Calculated properties

formula; system; functional; remark; result
pristine (100) surface of TiN; "reaction [C4H9S]* + HfCl4 → Cl* + [C4H9S]HfCl3 at a full inhibitor layer of butanethiol (bound by BuSH → C4H9S* + ½ H2; 5.6 per nm²), less one molecule per cell,, surface cell area 1.78 nm²"; r2SCAN+rVV10; "not checked against measurements; in the adsorbed product the ligand only bridges to the surface; other bonds change too; the reference layer relaxed to a lower form"; reaction energy (from the separated reactants to the adsorbed products) 0.04 eV
bond scission of adsorbed CH3NHCH2 that gives CH3NHCH* and H* on cobalt (0001); -; rev-vdW-DF2; not checked against measurements; reaction energy (each species adsorbed separately) -0.09 eV
elementary step SiCl2I* → SiClI* + Cl* on the Si-terminated (011) surface of PtSi (axes b < a < c); -; optB88-vdW//rev-vdW-DF2; not checked against measurements; reaction energy (each species adsorbed separately) -0.37 eV
step Al(acac)_ad → Al_ad + acac_ad on the Mo(110) slab; acac: acetylacetonate; optB88-vdW//rev-vdW-DF2; this method puts whole depositions too far uphill; reaction energy (each species adsorbed separately) 0.13 eV
reaction Al(iPr-amd)(C2H5)* → Al(iPr-amd)* + C2H5* on Al/Co-terminated CoAl(110); iPr-amd: N,N'-diisopropylacetamidinate; RPBE//rev-vdW-DF2; this method puts whole depositions too far uphill; reaction energy (each species adsorbed separately) -0.67 eV
bond scission of adsorbed CF3C(O)O that gives CF3CO* and O* on ruthenium (0001); -; optB88-vdW//rev-vdW-DF2; not checked against measurements; reaction energy (each species adsorbed separately) -0.39 eV
Si(110) covered by a monolayer of hydrogen (one atom bound to each uppermost Si); reaction Si-H* + B2H6 → Si-B2H5* + H2, surface cell area 1.25 nm²; rev-vdW-DF2//r2SCAN+rVV10; not checked against measurements; reaction energy (from the separated reactants to the separated products) 0.07 eV
reaction Ru(Me-amd)* → Ru(CH3NC(CH3)NCH2)* + H* on Ru/Si-terminated CsCl-type RuSi(110); Me-amd: N,N'-dimethylacetamidinate; RPBE//rev-vdW-DF2; this method puts whole depositions too far uphill; reaction energy (each species adsorbed separately) 0.48 eV
bare Cu(111); reaction SiMe2(nBu)(NMe2) → SiMe2(nBu)* + NMe2* (SiMe2(nBu)(NMe2) = butyl(dimethylamino)dimethylsilane), 1.48 nm² cell; r2SCAN+rVV10; not checked against measurements; reaction energy (from the separated reactants to the adsorbed products) -0.80 eV
hydroxylated monoclinic HfO2(001), with 7.6 bridging OH per nm²; "reaction O-H* + Si2Cl6 → O-Si(SiCl3)Cl2* + HCl (first ligand exchange; SiCl3 = trichlorosilyl), 1.06 nm² cell"; ωB97M-V//r2SCAN+rVV10; "not checked against measurements; other bonds change too"; "reaction energy (from the separated reactants to the separated products) -1.89 eV; reaction energy (from the separated reactants to the adsorbed products, before desorption) -2.06 eV; desorption energy of the gaseous product 0.17 eV"
the reaction CH3CH2CH* → CH3CH2C* + H* on Al-terminated Al3Ti(110); -; RPBE//rev-vdW-DF2; not checked against measurements; reaction energy (each species adsorbed separately) 0.34 eV
bond scission of adsorbed CHCHCCHC that gives CCHCCHC* and H* on rhodium (111); -; r2SCAN+rVV10//rev-vdW-DF2; "not checked against measurements; the slab's lower magnetic state isn't used"; reaction energy (each species adsorbed separately) 0.26 eV
amorphous SiO2 with 4.1 OH/nm²; "reaction O-H* + RuO4 → O-RuO3(OH)* at a full inhibitor layer of trimethoxy(phenyl)silane (bound by SiPh(OMe)3 + H* → SiC8H11O2* + CH4O; 2.1 per nm²), surface cell area 1.45 nm²"; HSE06-D3(BJ)//r2SCAN+rVV10; "not checked against measurements; its electronic state is in doubt; one patch of a glass that a learned potential made; the slab has a lower form"; reaction energy (from the separated reactants to the adsorbed products) 0.90 eV
amorphous Si3N4 with 4.3 NH2 and 4.3 NH per 100 Å² of surface; reaction NH2* + ethanedithiol → C2H5S2* + NH3 (ethanedithiol = 1,2-ethanedithiol), surface cell area 1.16 nm²; rev-vdW-DF2//r2SCAN+rVV10; "not checked against measurements; its edge-sharing tetrahedra may be unusually reactive; one patch of a glass that a learned potential made; the slab has a lower form"; reaction energy (from the separated reactants to the separated products) -0.23 eV
the reaction CHC* → C2* + H* on Si-terminated Mo5Si3(110); -; optB88-vdW//rev-vdW-DF2; not checked against measurements; reaction energy (each species adsorbed separately) 0.92 eV
surface reaction CHCHCHCHC(ads) + O(ads) → CHCCHCHC(ads) + OH(ads) on W(110); -; optB88-vdW//rev-vdW-DF2; not checked against measurements; reaction energy (each species adsorbed separately) 0.50 eV
elementary step *Si(CH3)2(OC(CF3)(CHC(CF3)(O))) → *Si(CH3)(OC(CF3)(CHC(CF3)(O))) + *CH3 over Ir(111); -; RPBE//rev-vdW-DF2; not checked against measurements; reaction energy (each species adsorbed separately) -0.27 eV
the reaction MoOI4* → MoOI3* + I* on Si-terminated Mo3Si(110); -; rev-vdW-DF2; this method puts whole depositions too far uphill; reaction energy (each species adsorbed separately) -1.14 eV
SiIN(C(CH3)(NCH3))(CH3)(a) fragmentation to SiN(C(CH3)(NCH3))(CH3)(a) + I(a) on (111)-oriented CoSi2 with a terminating layer of Si; -; RPBE//rev-vdW-DF2; not checked against measurements; reaction energy (each species adsorbed separately) -0.69 eV
amorphous TiO2 with 4.1 OH/nm²; "reaction HfCl4 → HfCl4* (between the inhibitors) at a full inhibitor layer of trimethoxy(propyl)silane (bound by Si(nPr)(OMe)3 + H* → SiC5H13O2* + CH4O; 2.0 per nm²), surface cell area 1.46 nm²"; optB88-vdW//r2SCAN+rVV10; "not checked against measurements; one patch of a glass that a learned potential made"; reaction energy (from the separated reactants to the adsorbed products) -1.87 eV
Si0.5Ge0.5(100)-(2×1), with one H on each dimer atom; etch step (*Ge)2(*GeH)SiH + H(g) → (*Ge)2SiH2 + *GeH• (H• breaking the Si-Ge dimer bond, from the Si side), one Si at the site coordinated before the step to H at 1.49 Å and Ge at 2.38, 2.39 and 2.44 Å, 1.22 nm² simulation cell; HSE06-D3(BJ)//r2SCAN+rVV10; "not checked against measurements; one random arrangement of the alloy"; reaction energy (from the separated reactants to the product) -1.38 eV
amorphous WO3 slab with a surface OH density of 4.1 per nm², modeling the native oxide on tungsten; "reaction EtOH → OEt* + H* (by O-H scission; EtOH = ethanol), surface cell area 1.46 nm²"; rev-vdW-DF2//r2SCAN+rVV10; "not checked against measurements; one patch of a glass that a learned potential made"; reaction energy (from the separated reactants to the adsorbed products) -0.58 eV
LaAlO3 glass; reaction La-O + NH3 → La-NH2 + H-O of one molecule with one La-O bond, one representative site: d(La–O) = 2.59 Å, attacked La neighbors 7 O, leaving O neighbors 1 Al + 3 La, ∠La–O–X = 92°, 99°, 102° from this bond; r2SCAN on r2SCAN+rVV10 geometries; "the same calculation in r2SCAN+rVV10 missed its lab check on reaction energies; a learned potential made the glass; other bonds change too; the search is unsure in glasses with a metal"; reaction energy (from the free gas and the empty glass, negative if favourable) 1.61 eV
silicon-rich a-SiN:H ([H] = 13 at.%, cell composition Si52N56H16); reaction Si-H + H2O → Si-OH + H2 of one molecule with one Si-H bond, at one 1.49 Å bond picked for a low transition state, with the attacked Si bonded to 1 H, 2 N and 1 Si, and the leaving H to 1 Si; r2SCAN+rVV10; "this method missed its lab check on reaction energies; the glass is a bond-switching model"; reaction energy (from the free gas and the empty glass, with the by-product removed to the gas, negative if favourable) -1.22 eV